Task: estimate the B3LYP-D4/C-PCM result for the intermediate in the aqueous cleavage of the Al-As bond of AlCl2(H2O)-AsH2 (a cluster model of AlAs) by acid hydrolysis with H3O⁺ (3 further explicit waters, etchant at 1 mol/L, hydrolysis; at this point: with the bond whole and no new group other than water on the metal).
Answer: Al–As_LG distance (LG: leaving group) 2.652 Å

Task: estimate the PBE0-D3(BJ)//ωB97X-D3(BJ) result for the dissociation of gaseous YBr2(NH2) into YBr2 and NH2 (remark: not checked against measurements).
Answer: dissociation energy at 0 K 4.24 eV

Q: What does RPBE//rev-vdW-DF2 give for the reaction W(CH3C(CH2)(CH3)N)* → W* + CH3C(CH2)(CH3)N* on Si-terminated tetragonal WSi2(112) (remark: this method puts whole depositions too far uphill)?
A: The reaction energy E_rxn, non-interacting separate adsorbates is 0.93 eV.

Q: What does HSE06 on r2SCAN geometries give for an In atom (bonded to 5 O and 1 H; to 5 O without the defect; 2.44 Å from the defect) at interstitial H (charge -1; as H on metal; nearest metals Ga at 1.6 Å, In at 2.4 Å, Zn at 2.9 Å, Ga at 2.9 Å and Ga at 3.0 Å) in amorphous multicomponent oxide with In, Ga and Zn cations in a mole ratio of 1:3:6 (remark: such values missed their lab check, which had only other elements; a learned potential made the glass; usually not the lowest form at this charge)?
A: The C_Q(¹¹⁵In) is 320 MHz.